Computed values

gaseous Sn(OH)(dmap), name: (1-dimethylamino-2-propoxo)(hydroxo)tin / binary-encounter-Bethe (BEB) theory on G0W0 levels//ωB97X-D3(BJ) (remark: not checked against measurements) / total ionization cross section at an incident electron energy of 70 eV 24.9 Å² / total ionization cross section at an incident electron energy of 100 eV 24.3 Å² / total ionization cross section at an incident electron energy of 200 eV 19.3 Å² / total ionization cross section at an incident electron energy of 500 eV 11.4 Å² / total ionization cross section at an incident electron energy of 1000 eV 6.90 Å²